Simulation summary

We ran RPBE on r2SCAN geometries on an Ga atom occupying an Zr site in amorphous Zr₄₁Si₁₁N₄₈ (arithmetic mean over sites) (remark: not checked against measurements; a learned potential made the glass; sites were chosen for an easy hop of the host's atom) and found that its barrier to jump into a neighbouring Zr vacancy is 0.70 eV.